ordered LaNi₂Si₀.₅Ge₁.₅ [Amm2] by revPBE (remark: doubtful) -> near-Fermi-level density of states (DOS, window half-width ≈ 0.4 eV) 0.736 states/eV per atom
NbWS2Se2 [P-6m2], Sb substituting for S, 25% Sb by LDA -> near-Fermi-level density of states (DOS, window half-width ≈ 0.4 eV) 0.392 states/eV per atom
SrNi₂As₂ [I4/mmm], +3% biaxial strain in the (001) plane, indexed on the ordered cell by PBE -> near-Fermi-level density of states (DOS, window half-width ≈ 0.4 eV) 0.596 states/eV per atom
BaTi2As2O [P4/mmm], Cl substituting for O, 1 in 4 by PBEsol -> near-Fermi-level density of states (DOS, window half-width ≈ 0.4 eV) 0.647 states/eV per atom
CSi7 [P1], under -0.75% of biaxial strain in the (001) plane (on the ordered crystal's own axes) by LDA -> near-Fermi-level density of states (DOS, window half-width ≈ 0.4 eV) 0.079 states/eV per atom
HfSn₃Se₈ [R3̄m], N-on-Se substitution (N(Se)) (next to 3 Sn), 1-in-16 replacement by PBE (remark: doubtful) -> near-Fermi-level density of states (DOS, window half-width ≈ 0.4 eV) 0.304 states/eV per atom
TiWGe₂Si₂ [C2] by PBE -> near-Fermi-level density of states (DOS, window half-width ≈ 0.4 eV) 0.365 states/eV per atom
Si₄Ge₃C [P4̄3m] by revTPSS -> near-Fermi-level density of states (DOS, window half-width ≈ 0.4 eV) 0.109 states/eV per atom
LaPd₂Ge₂ [I4/mmm], neutral Pd monovacancy (V(Pd)), 25-atom simulation cell by r2SCAN -> near-Fermi-level density of states (DOS, window half-width ≈ 0.4 eV) 0.541 states/eV per atom
fcc Ir [Fm-3m], Zn substituting for Ir, 1 in 27 by PBE -> near-Fermi-level density of states (DOS, window half-width ≈ 0.4 eV) 1.004 states/eV per atom
titanium trialuminide (TiAl₃) [C2/m], Mn-on-Ti substitution (Mn(Ti)), 1-in-6 replacement by PW91 -> near-Fermi-level density of states (DOS, window half-width ≈ 0.4 eV) 0.596 states/eV per atom, near-E_F spin polarization -0.58 %, net spin magnetization integrated over the cell 1.935 μ_B, largest local magnetic moment (spin contribution) 2.474 μ_B
HfZrCN [R3m], neutral Zr monovacancy (V(Zr)), 28-atom simulation cell by PBE -> near-Fermi-level density of states (DOS, window half-width ≈ 0.4 eV) 0.170 states/eV per atom
TaMoCuAl₅ [P4/mmm] by revTPSS -> near-Fermi-level density of states (DOS, window half-width ≈ 0.4 eV) 0.360 states/eV per atom
SnSi₄C₃Ge₂ [P3m1], neutral Ge-on-Si antisite (Ge(Si)) (site 1 of 4), 30-atom simulation cell by vdW-DF-C09 -> near-Fermi-level density of states (DOS, window half-width ≈ 0.4 eV) 0.165 states/eV per atom
CaIn₂ [P6₃/mmc], Ga-on-In substitution (Ga(In)), -2.4% equibiaxial strain parallel to (0001), Ga doping level 25% by WC -> near-Fermi-level density of states (DOS, window half-width ≈ 0.4 eV) 0.179 states/eV per atom
TiTaSi4 [Amm2], neutral Si-on-Ti antisite, 30-atom cell by PBE -> near-Fermi-level density of states (DOS, window half-width ≈ 0.4 eV) 0.362 states/eV per atom
NbMoSe₃Te [P3m1], neutral Se monovacancy (V(Se)) (site 2 of 3), 24-atom simulation cell by r²SCAN+rVV10 -> near-Fermi-level density of states (DOS, window half-width ≈ 0.4 eV) 0.261 states/eV per atom
indium nitride (InN) [I4/mmm], neutral In self-interstitial (Inᵢ), (001)-oriented, in-plane biaxial strain of -0.75%, supercell size 32 atoms by PBE -> near-Fermi-level density of states (DOS, window half-width ≈ 0.4 eV) 0.164 states/eV per atom
PtNi2Al3 [Cmmm], Ga substituting for Al (14-fold site), 16.7% Ga by PBEsol -> near-Fermi-level density of states (DOS, window half-width ≈ 0.4 eV) 0.381 states/eV per atom
ZrPtGe₂ [Pmn2₁], neutral Pt monovacancy (V(Pt)), 32-atom simulation cell by PBE -> near-Fermi-level density of states (DOS, window half-width ≈ 0.4 eV) 0.380 states/eV per atom
Ti₄CN [C2/m] by PBE -> near-Fermi-level density of states (DOS, window half-width ≈ 0.4 eV) 0.608 states/eV per atom
Ta₂Si₃C₅ [R3m], Ga-on-Si substitution (Ga(Si)) (site 3 of 3), 11.1% Ga-doped by PBEsol -> near-Fermi-level density of states (DOS, window half-width ≈ 0.4 eV) 0.295 states/eV per atom
ZrTiNbN3 [Imm2] by PBEsol -> near-Fermi-level density of states (DOS, window half-width ≈ 0.4 eV) 0.403 states/eV per atom
TiNb2TaC4 [P2/m], neutral Ta-on-Nb antisite (site 2 of 2), 32-atom cell by r²SCAN+rVV10 -> near-Fermi-level density of states (DOS, window half-width ≈ 0.4 eV) 0.318 states/eV per atom
Ag2Al5 [R-3m], Cd substituting for Al (site 1 of 3), 20% Cd by PBEsol -> near-Fermi-level density of states (DOS, window half-width ≈ 0.4 eV) 0.337 states/eV per atom
WGeSi [Cmcm], neutral W monovacancy (V(W)), 36-atom simulation cell by PBEsol -> near-Fermi-level density of states (DOS, window half-width ≈ 0.4 eV) 0.166 states/eV per atom
Hf₂ZrC₃ [P3̄m1], Cl-on-C substitution (Cl(C)) (next to 3 Hf and 3 Zr), 1-in-12 replacement by PBE -> near-Fermi-level density of states (DOS, window half-width ≈ 0.4 eV) 0.183 states/eV per atom
face-centered cubic silver by PBE (remark: doubtful) -> near-Fermi-level density of states (DOS, window half-width ≈ 0.4 eV) 0.303 states/eV per atom
IrGa₃ [P4₂/mnm] by PBE -> near-Fermi-level density of states (DOS, window half-width ≈ 0.4 eV) 0.207 states/eV per atom
CoPdPtNi [Pm] by rVV10 -> near-Fermi-level density of states (DOS, window half-width ≈ 0.4 eV) 1.298 states/eV per atom, near-E_F spin polarization -53.44 %, largest local magnetic moment (spin contribution) 1.879 μ_B
aurostibite (gold diantimonide) by PBE+D4 -> near-Fermi-level density of states (DOS, window half-width ≈ 0.4 eV) 0.403 states/eV per atom
Zr2N [P42/mnm] by LDA -> near-Fermi-level density of states (DOS, window half-width ≈ 0.4 eV) 0.536 states/eV per atom